Ag2AlCu2 (space group Immm, orthorhombic), under biaxial strain of -2.4% in the (100) plane
functional: DFT (r2SCAN)
a: 2.905 Å
unit-cell parameter b: 3.590 Å
cell length c: 13.62 Å
density: 8.645 g/cm³
avg. NN distance r_NN: 2.620 Å
shortest center-to-vertex distance in the Al coordination polyhedron: 2.710 Å

HfNb2CN2 (space group P3m1)
functional: DFT (r2SCAN)
a: 3.167 Å
cell length c: 7.745 Å
density: 9.980 g/cm³
avg. NN distance r_NN: 2.224 Å
shortest center-to-vertex distance in the N coordination polyhedron: 2.193 Å
distance from nitrogen to the furthest atom in its first coordination sphere: 2.258 Å

Co2Au2In3Al3 (space group Pm), +1.2% biaxial strain in the (001) plane
functional: DFT (PBE)
a: 5.435 Å
unit-cell parameter b: 4.375 Å
cell length c: 7.651 Å
density: 8.555 g/cm³
avg. NN distance r_NN: 2.569 Å
shortest center-to-vertex distance in the Al coordination polyhedron: 2.389 Å

NiSi2 (space group Fm-3m)
functional: DFT (PBEsol)
a: 5.390 Å
density: 4.872 g/cm³
avg. NN distance r_NN: 2.334 Å
lab value: a = 5.395 Å (fluorite), density 4.83 g/cm³ (cubic, 298 K)